Sr3PbI8 (P-1), (100) surface by DFT-r2SCAN => surface energy 0.2 J/m²
LiAl12 (I4/mmm), (211) surface by DFT-r2SCAN => surface energy 0.8 J/m²
Pt₃LaAs (100) (P4/nmm, No. 129) by r2SCAN+rVV10 => surface energy 1.4 J/m²
NiWP₂ (10-12) (P6₃/mmc, No. 194), non-spin-polarized by DFT-r2SCAN => surface energy 1.8 J/m²
Zr₂Se₃ (001) (C2/m, No. 12) by DFT-r2SCAN => surface energy 0.6 J/m²
Zn₂NiSm (010) (Cmcm, No. 63), non-spin-polarized by DFT-r2SCAN => surface energy 1.2 J/m²
Hf₄CuCa₂₃O₃₂ (22-1) (Cm, No. 8) by DFT-r2SCAN (remark: may be polar) => surface energy 1.3 J/m²
Zr₂ScSb (100) (I-4, No. 82) by r2SCAN+rVV10 => surface energy 1.6 J/m²
CaMnFeGe2 (P4/nmm), (104) surface by DFT-r2SCAN (remark: perhaps lowered by a distortion) => surface energy 1.2 J/m²
Ta₃ScN₆ (10-1) (P2₁/m, No. 11) by DFT-r2SCAN (remark: may be polar) => surface energy 1.1 J/m²
Sn₃Ti₁₂GeO₃₂ (10-1) (C2, No. 5) by DFT-r2SCAN => surface energy 1.6 J/m²
VTa₄Si₃ (101) (I4/mcm, No. 140) by DFT-r2SCAN => surface energy 2.5 J/m²
NaMnCl4 (C2/c), (11-3) surface by r2SCAN+rVV10 => surface energy 0.2 J/m²
Sr2AuSb (Fm-3m), (111) surface by r2SCAN+rVV10 => surface energy 0.7 J/m²
HfIn₈Sc₇Se₁₆ (001) (C2/m, No. 12) by DFT-r2SCAN => surface energy 0.1 J/m²
Sn2MoO6 (P42/mnm), (110) surface by DFT-r2SCAN => surface energy 1.1 J/m²